Simulation summary

| Formula | Case | Theory | Remark | Result |
|---|---|---|---|---|
| (0001) face of AlN with 0.75 F per topmost Al atom | etch step *AlF2 + *N + HF(g) + H2O(g) → *AlF2-F + *N-H + H2O(g) (HF splitting its H-F bond over AlF2 and N, with H2O as the proton's relay), 1.00 nm² cell | rev-vdW-DF2//r2SCAN+rVV10 | not checked against measurements; the polar slab has an unscreened field | coadsorption energy E_coads of both reactant molecules (negative = bound) -3.69 eV |
| hydroxylated α-cristobalite SiO2(101) surface with a single-silanol density of 4.9 OH/nm² | etch step (*CH2)(*O)2SiF + HF(g) + NH3(g) → (*O)2SiF2 + *CH3 + NH3(g) (HF breaking the Si-C back bond, with NH3 as the proton's relay; CH2 in place of one of the site's O neighbours), 1.63 nm² cell | r2SCAN+rVV10 | not checked against measurements | coadsorption energy of the two molecules before reaction (negative = bound) -1.61 eV; energy change of reaction, separated reactants to products after desorption -0.63 eV; reaction energy from the separated reactants to the adsorbed products, before desorption -1.22 eV; E_des of the gaseous product 0.59 eV |
| Ge(100)-(2×1) with one SH and one H on each dimer, all SH on the same side of the dimer row | etch step (*Ge)2(*GeH)Ge(SH) + HF(g) + H2O(g) → (*Ge)(*GeH)GeF(SH) + *GeH + H2O(g) (HF breaking the Ge-Ge back bond, with H2O as the proton's relay), at a site where one Ge atom starts bonded to S at 2.26, Ge at 2.45, Ge at 2.46, Ge at 2.50 Å, 1.28 nm² cell | ωB97M-V//r2SCAN+rVV10 | not checked against measurements | coadsorption energy of the two molecules before reaction (negative = bound) -1.02 eV; energy change of reaction, separated reactants to products after desorption 0.45 eV; lowest reaction energy found among the sites, separated reactants to separated products 0.20 eV; reaction energy from the separated reactants to the adsorbed products, before desorption -0.06 eV |
| amorphous Al2O3 surface with 7.2 fluorine atoms per square nanometer | etch step *AlF + *O + HF(g) + HF(g) → *AlF-F + *O-H + HF(g) (HF splitting its H-F bond over AlF and O, with a second HF as the proton's relay), at a site with one Al that starts bonded to F at 1.78, O at 1.80, O at 1.88, O at 1.88 and O at 1.88 Å, 1.11 nm² cell | RPBE//r2SCAN+rVV10 | not checked against measurements; one patch of a glass that a learned potential made; one site of one small amorphous model; the surface is metastable, as it has a lower form | coadsorption energy E_coads of both reactant molecules (negative = bound) -1.37 eV; ΣE(isolated products) − ΣE(isolated reactants) -0.82 eV; reaction energy from separated reactants to adsorbed products -1.21 eV |
| Si(100)-(2×1), with one H on each dimer atom | etch step (*Si)2(*SiH)SiF + HF(g) + H2O(g) → (*Si)2SiF2 + *SiH2 + H2O(g) (HF breaking the Si-Si dimer bond, with H2O as the proton's relay; doped with P; P in place of a subsurface Si, two bonds from the site), 1.18 nm² cell | rev-vdW-DF2//r2SCAN+rVV10 | not checked against measurements; a state is metallic, and so sensitive to the k-mesh | coadsorption energy E_coads of both reactant molecules (negative = bound) -0.87 eV |
| β-Si3N4(0001) (NH2: 6.0 nm⁻², NH: 6.0 nm⁻²) | etch step (*N)2(*NH)Ti(NH2) + HF(g) + H2O(g) → (*N)2(*NH)TiF + H2O(g) + NH3(g) (HF replacing NH2, with H2O as the proton's relay; Ti in place of the reacting Si atom), 1.50 nm² cell | RPBE//r2SCAN+rVV10 | not checked against measurements; a proton is already shared or passed in the adsorbed state | coadsorption energy E_coads of both reactant molecules (negative = bound) -1.03 eV |
| fluorinated wurtzite ZnO (10-10) surface carrying 11.9 F atoms per nm² | etch step *ZnF + *O + HF(g) + H2O(g) → *ZnF-F + *O-H + H2O(g), where F is shared with Zn and Zn (HF splitting its H-F bond over ZnF and O, with H2O as the proton's relay), at a site with one Zn that starts bonded to O at 1.88, O at 1.93, O at 1.99 and F at 2.05 Å, 1.34 nm² cell | RPBE//r2SCAN+rVV10 | not checked against measurements; the surface is metastable, as it has a lower form | coadsorption energy E_coads of both reactant molecules (negative = bound) -0.30 eV; ΣE(isolated products) − ΣE(isolated reactants) -0.11 eV; reaction energy from separated reactants to adsorbed products -0.57 eV; desorption energy of the gas-phase product 0.45 eV |
| amorphous Si2N2O with 1.7 NH2, 3.4 OH and 3.4 NH per nm² | etch step (*NH)2(*O)SiF + HF(g) + NH3(g) → (*NH)2SiF2 + *OH + NH3(g) (HF breaking the Si-O back bond, with NH3 as the proton's relay), at the Si that starts bonded to F at 1.59, O at 1.64, N at 1.69 and N at 1.71 Å, whose 1.64 Å bond breaks, 1.18 nm² cell | rev-vdW-DF2//r2SCAN+rVV10 | not checked against measurements; a proton is already shared or passed in the adsorbed state; one patch of a glass that a learned potential made; one site of one small amorphous model; the surface is metastable, as it has a lower form | coadsorption energy E_coads of both reactant molecules (negative = bound) -1.57 eV |
| GaN(0001) with 3 F per 4 outermost Ga atoms | etch step *GaF + *N + HF(g) + H2O(g) → *GaF-F + *N-H + H2O(g), where F is shared with Ga (HF splitting its H-F bond over GaF and N, with H2O as the proton's relay), at a site where one N atom starts bonded to Ga at 1.95, Ga at 1.97, Ga at 1.98, Ga at 1.99 Å, 1.05 nm² cell | HSE06-D3(BJ)//r2SCAN+rVV10 | not checked against measurements; other bonds change too; the polar slab has an unscreened field | coadsorption energy of the two molecules before reaction (negative = bound) -3.15 eV |
| Si0.5Ge0.5(100)-(2×1), with one H on each dimer atom | etch step (*Ge)(*Si)GeF2 + HF(g) + H2O(g) → (*Si)GeF3 + *GeH + H2O(g) (HF breaking the Ge-Ge back bond, with H2O as the proton's relay; once the site has reacted with 1 HF), at the Ge that starts bonded to F at 1.75, F at 1.77, Si at 2.39 and Ge at 2.42 Å, whose 2.42 Å bond breaks, 1.22 nm² cell | r2SCAN+rVV10 | not checked against measurements; one random arrangement of the alloy | coadsorption energy E_coads of both reactant molecules (negative = bound) -1.03 eV; ΣE(isolated products) − ΣE(isolated reactants) -0.07 eV; reaction energy from separated reactants to adsorbed products -0.46 eV; desorption energy of the gas-phase product 0.39 eV |
| chlorinated rutile TiO2(110), with 2.6 terminal Cl and 2.6 bridging Cl per nm² | etch step *TiCl + *O + HF(g) + H2O(g) → *TiCl-F + *O-H + H2O(g) (HF splitting its H-F bond over TiCl and O, with H2O as the proton's relay), 1.15 nm² cell | RPBE//r2SCAN+rVV10 | not checked against measurements; includes the strain of a crowded layer; sensitive to the slab's thickness | coadsorption energy of the two molecules before reaction (negative = bound) -0.52 eV |
| diamond(100)-(2×1), with one H on each dimer atom | etch step (*C)2(*CH)CH + HF(g) + HF(g) → (*C)2(*CH)CF + HF(g) + H2(g) (HF replacing H, with a second HF as the proton's relay), 1.01 nm² cell | rev-vdW-DF2//r2SCAN+rVV10 | not checked against measurements | coadsorption energy E_coads of both reactant molecules (negative = bound) -0.46 eV; ΣE(isolated products) − ΣE(isolated reactants) 0.62 eV; reaction energy from separated reactants to adsorbed products 0.23 eV; total desorption energy of the two gaseous products 0.39 eV |